Simulation summary

| Crystal | Space group | Method | Remark | E_f [eV/atom] | measured |
|---|---|---|---|---|---|
| potassium disilicate | #9 | B3LYP | it relaxed far from the starting structure | -2.73 | formation enthalpy = -2508.7 kJ/mol (monoclinic, 298 K) |
| Na2ZnGe2S6 | Cc | r2SCAN0 | - | -0.90 | - |